First-principles data

[HSE06] Ta2N in P-31m, Cr substituting for Ta, 1 in 18: substitutional energy = 1.78 eV